{"compound": "PbCdBe2Se4", "space_group": "I-4", "method": "r2SCAN", "harmonic average of the effective mass of holes over crystal directions [m0]": 0.530}
{"compound": "CuBeP", "space_group": "R-3m", "method": "r2SCAN", "harmonic average of the effective mass of holes over crystal directions [m0]": 0.238}
{"compound": "Cd6SeS3Te2", "space_group": "C2", "method": "PBEsol", "harmonic average of the effective mass of holes over crystal directions [m0]": 0.166, "isotropic shear modulus μ (Hill approximation) [GPa]": 15.44, "Young's modulus (Voigt–Reuss–Hill average) [GPa]": 42.13, "ω_max(Γ) of the simulation cell [cm⁻¹]": 265.6, "energy of mixing ΔE_mix (reference states: Cd3Se2Te and Cd3S2Te, both in space group I-4m2) [meV/atom]": 1.120, "Poisson's ratio (Voigt–Reuss–Hill average)": 0.365}
{"compound": "KCs2BP2", "space_group": "I4/mmm", "method": "PBEsol", "harmonic average of the effective mass of holes over crystal directions [m0]": 0.814}
{"compound": "TlLaS2", "space_group": "R-3m", "method": "WC", "harmonic average of the effective mass of holes over crystal directions [m0]": 0.424}
{"compound": "In6AsP3Sb2", "space_group": "P1", "method": "LMBJ", "harmonic average of the effective mass of holes over crystal directions [m0]": 0.135}
{"compound": "InAl3Te4", "space_group": "P63mc", "method": "TASK", "harmonic average of the effective mass of holes over crystal directions [m0]": 0.426}
{"compound": "Ag3NaRb2Cs2S4", "space_group": "Fmm2", "method": "r²SCAN+D3(BJ)-ATM", "harmonic average of the effective mass of holes over crystal directions [m0]": 1.020}
{"compound": "Al3AgAs2Se2", "space_group": "P-4m2", "method": "r²SCAN+D3(BJ)-ATM", "harmonic average of the effective mass of holes over crystal directions [m0]": 0.419}
{"compound": "RhBaPO6", "space_group": "P312", "method": "mBJ", "remark": "doubtful", "harmonic average of the effective mass of holes over crystal directions [m0]": 1.876}
{"compound": "AgAl4ScSe8", "space_group": "R3m", "method": "SCAN+rVV10", "harmonic average of the effective mass of holes over crystal directions [m0]": 0.451, "energy of mixing ΔE_mix (reference states: Sc5AgSe8 and Al5AgSe8, both in space group F-43m) [meV/atom]": 14.65}
{"compound": "Rb3KS2", "space_group": "P-4m2", "method": "PBEsol", "harmonic average of the effective mass of holes over crystal directions [m0]": 2.481, "isotropic shear modulus μ (Hill approximation) [GPa]": 8.24, "Young's modulus (Voigt–Reuss–Hill average) [GPa]": 21.48, "single-crystal elastic constant C11 [GPa]": 28.75, "single-crystal elastic constant C12 [GPa]": 14.74, "single-crystal elastic constant C13 [GPa]": 11.11}